[PBEsol ΔSCF on r2SCAN+rVV10 geometries] amorphous HfO2 with 6.7 OH per nm², surface O atom (bonded to H and Hf, and to Hf of the adsorbate; 0.9 Å below the adsorbate-free surface's top heavy atom) beside the adsorbed product of the step O-HfCl3* + H2O → O-HfCl2(OH)* + HCl (earlier: HfCl4 binds at O-H and loses Cl as HCl), coverage 0.84 per nm² (remark: its lab check passed, but had no case like this; one small patch, and a learned potential made the glass; the product may have lower forms): O 1s XPS binding energy referred to the vacuum level of the surface before adsorption and calibrated to a single measured peak = 536.60 eV, XPS chemical shift of O 1s from the substrate component = 2.09 eV